{"compound": "VTe2", "space_group": "P-3m1", "system": "+1.2% shear strain between [1-100] and [0001]", "method": "mBEEF", "remark": "doubtful: the cells may be in different spin or electronic states, so their differences needn't come from the stated change", "total magnetic moment per atom [μ_B/atom]": 0.43}
{"compound": "Mo2PdTe3Se3", "space_group": "R3", "method": "r2SCAN+rVV10+SOC", "total magnetic moment per atom [μ_B/atom]": 0.03}